First-principles data

Ba2ZrTiO6 [P4mm], starting from the P4mm structure / PET-OMAD-S (machine-learned potential) / volume: 13.7 Å³ per atom